First-principles data

LiCdAuSn (F-43m)
functional: PET-MAD-S 1.6 (machine-learned potential)
frequency of the lowest Γ-point optical mode (negative values denote imaginary frequencies): 87.73 1/cm

MgCu2-type SrAl2
functional: PBEsol
frequency of the lowest Γ-point optical mode (negative values denote imaginary frequencies): 131.4 1/cm

Pb2ZrNbO6 (I4mm)
functional: MACE-MPA-0 (machine-learned potential)
frequency of the lowest Γ-point optical mode (negative values denote imaginary frequencies): 26.72 1/cm

ordered Zr0.5Ti0.5C (R-3m)
functional: PET-OMAD-S (machine-learned potential)
frequency of the lowest Γ-point optical mode (negative values denote imaginary frequencies): 217.5 1/cm

Na2AlBC2 (P-6m2)
functional: PET-MAD-S 1.6 (machine-learned potential)
frequency of the lowest Γ-point optical mode (negative values denote imaginary frequencies): 109.2 1/cm

W2NiAl5 (P4/mmm)
functional: MACE-MPA-0 (machine-learned potential)
frequency of the lowest Γ-point optical mode (negative values denote imaginary frequencies): 84.06 1/cm

Si2GeN4 (P2_1/m), ε_[010] = +1%, uniaxial
functional: PET-OMAD-S+D3(BJ) (machine-learned potential)
frequency of the lowest Γ-point optical mode (negative values denote imaginary frequencies): 130.1 1/cm

alpha-germanium monotelluride (R3m), (0001) biaxial strain, ε = -2.4%
functional: MACE-MPA-0 (machine-learned potential)
frequency of the lowest Γ-point optical mode (negative values denote imaginary frequencies): 126.2 1/cm

RbAgBr2 (P-3m1)
functional: PBEsol
frequency of the lowest Γ-point optical mode (negative values denote imaginary frequencies): 54.76 1/cm

WTaFe2 (Fm-3m)
functional: PBEsol
frequency of the lowest Γ-point optical mode (negative values denote imaginary frequencies): 154.5 1/cm

MoSSe (P-6m2), +1% uniaxial strain along [0001]
functional: SevenNet-l3i5+D3(BJ) (machine-learned potential)
frequency of the lowest Γ-point optical mode (negative values denote imaginary frequencies): 14.90 1/cm

KLaHf2O6 (I-42m), [001] axis strained by +3%, remaining dimensions unchanged
functional: PBEsol
frequency of the lowest Γ-point optical mode (negative values denote imaginary frequencies): -79.25 1/cm

MgGeO2 (Amm2)
functional: MACE-MPA-0 (machine-learned potential)
frequency of the lowest Γ-point optical mode (negative values denote imaginary frequencies): -230.1 1/cm

wurtzite cadmium(II) oxide
functional: PBEsol
frequency of the lowest Γ-point optical mode (negative values denote imaginary frequencies): 54.54 1/cm

In6P5As (Pmm2)
functional: PET-OMat-S (machine-learned potential)
frequency of the lowest Γ-point optical mode (negative values denote imaginary frequencies): 45.33 1/cm

rock-salt germanium carbide, (001) biaxial strain, ε = -3%
functional: PBEsol
frequency of the lowest Γ-point optical mode (negative values denote imaginary frequencies): -254.3 1/cm

ordered Ge0.25Si0.75 (Pmn2_1), (001) biaxial strain, ε = +1.5%
functional: LDA
frequency of the lowest Γ-point optical mode (negative values denote imaginary frequencies): 96.09 1/cm

CuAu-type LiBi, pressure: 1 GPa
functional: r2SCAN
remark: doubtful
frequency of the lowest Γ-point optical mode (negative values denote imaginary frequencies): 175.0 1/cm

ordered Mg0.5Zn0.5Se (R3m)
functional: PBE
frequency of the lowest Γ-point optical mode (negative values denote imaginary frequencies): 53.81 1/cm

Fe6TeSe5 (R32)
functional: MACE-MPA-0 (machine-learned potential)
remark: doubtful: it relaxed to a cell whose proportions differ from the given one's by over 8%
frequency of the lowest Γ-point optical mode (negative values denote imaginary frequencies): 67.34 1/cm

Rb2PbSnF6 (P4/mmm)
functional: SevenNet-0 (machine-learned potential)
frequency of the lowest Γ-point optical mode (negative values denote imaginary frequencies): -162.3 1/cm

ordered CdSe0.5Te0.5 (P-4m2), (001) biaxial strain, ε = -2.4%
functional: bond-order (force field)
frequency of the lowest Γ-point optical mode (negative values denote imaginary frequencies): 78.16 1/cm

ordered In0.5Ga0.5Se (P6_3mc)
functional: PET-OMat-S+D3(BJ) (machine-learned potential)
frequency of the lowest Γ-point optical mode (negative values denote imaginary frequencies): 18.11 1/cm

Sb2Te3 (antimony tritelluride), 2D sheet, uniaxial Δa/a0 = -0.8%, with a the shortest lattice vector
functional: LDA
frequency of the lowest Γ-point optical mode (negative values denote imaginary frequencies): 50.24 1/cm